Simulation summary

1. LiSr3AlAs2Se2 (P2/m), neutral point defect Va_Se: r2SCAN meta-GGA change of the net moment by a vacancy 0.00 μB
2. CaMg2Cl6 (calcium magnesium chloride) (P-31m): r2SCAN meta-GGA bulk modulus 41 GPa